Computed values

1. trigonal In6NP4As (space group P3m1), at 1 GPa: PBEsol (remark: without LO-TO splitting) highest optical phonon frequency at Γ 492 cm-1